First-principles data

Q: What does TASK on r2SCAN geometries give for diamond (Fd-3m) with Sb on 3.12% of the C sites (5.5×10²¹ cm⁻³) (periodic array of neutral dopants, at the undoped r2SCAN lattice, no spin-orbit coupling) (remark: not checked against measurements)?
A: The shift on doping of the lowest level into which the valence band edge splits is -2.214 eV, the spectral weight of the lowest level into which the valence band edge splits is 10 %, the shift on doping of the second-lowest level into which the valence band edge splits is 0.270 eV and the spectral weight of the second-lowest level into which the valence band edge splits is 82 %.